Simulation summary

CsCaHF$_2$ (space group P4/mmm), Ca-site Na (Na$_{Ca}$), on 1 of 6 sublattice sites by r2SCAN+rVV10 -> energy of substitution 4.6 eV
TiGe (space group Cmcm), (001) slab, d$_{slab}$ = 16.5 Å by optB86b-vdW -> E$_{vac}$ − E$_F$ 4.1 eV
LaScPd2 (space group P4/mmm), neutral La vacancy, 32-atom cell by DFT-PBEsol -> D(E) averaged from about 0.4 eV below to about 0.4 eV above E$_F$ 0.748 states/eV per atom
WAl (space group P4/nmm), (100) slab, d$_{slab}$ = 13.0 Å by SOGGA -> D(E) averaged from about 0.2 eV below to about 0.2 eV above E$_F$ 0.538 states/eV per atom
PdNi3 (space group R-3m), (10-10) surface, 4.4 Å film by hybrid DFT (HSE06) (remark: doubtful: it includes the strain energy of another functional's geometry) -> surface energy 1.7 J m-2
Ga$_2$AlB$_2$P$_5$ (space group Cm) by DFT (LDA) -> electron effective mass m* 0.34 m₀
SnS$_2$ (space group I4$_1$/amd), Sn-site Pd (Pd$_{Sn}$), on 1 of 8 sublattice sites by DD-r2SCANH -> calculated largest spacing between adjacent energy levels near the Fermi level 2.060 eV, calculated E$_{LUMO}$ − E$_{HOMO}$ 2.060 eV [lab value: undoped SnS2 (P-3m1): band gap = 2.2 eV (298 K, direct)]
Zr2Ti3CrN6 (space group C2/m), neutral Ti vacancy (site 1 of 2), 24-atom cell by DFT-PBEsol -> mean outward NN displacement Δr around the defect 0.088 Å, largest displacement of a host atom 0.093 Å
BaNiGe2 (space group R-3m), (11-20) surface, 6.1 Å film by HSEsol+SOC (remark: doubtful: it includes the strain energy of another functional's geometry) -> surface energy 0.8 J m-2
La$_2$NiGaSi$_2$ (space group Imm2), (100) slab, d$_{slab}$ = 6.2 Å by AM05 -> E$_{vac}$ − E$_F$ 3.2 eV
Cu$_3$N (space group Pm-3m), Cu-site Hf (Hf$_{Cu}$), on 1 of 24 sublattice sites by r2SCAN+rVV10 (remark: doubtful) -> energy of substitution -0.2 eV
Y$_3$C (space group Immm) by optB88-vdW -> D(E) averaged from about 0.4 eV below to about 0.4 eV above E$_F$ 1.149 states/eV per atom
Sn$_3$Pt$_2$S$_{10}$ (space group C2/m), S-site As (As$_{S}$) (site 1 of 5), on 1 of 30 sublattice sites by r2SCAN+rVV10 -> total magnetic moment per cell 1 μ_B, largest local spin magnetic moment μ$_{spin}$ 0.328 μ_B
CaMnGe2O7 (space group C2), V substituting for Ge, 1 in 6 by hybrid DFT (HSE06) -> energy of substitution -3.9 eV
ZnNbF$_6$ (space group P312), neutral O interstitial (O$_{i}$), 24-atom supercell by TM -> D(E) averaged from about 0.4 eV below to about 0.4 eV above E$_F$ 0.561 states/eV per atom
CsCaHClF (space group Pmmm) by revTPSS -> mean atomic volume 24 Å^3/atom